Computed values

| Compound | Space group | Method | Remark | Enthalpy of mixing ΔH_mix with respect to pure Fm-3m copper and Fm-3m platinum [meV/atom] |
|---|---|---|---|---|
| CuPt | P4/mmm | DFT-PBEsol | doubtful: the cell and its end members may not have kept one structure | -116.4 |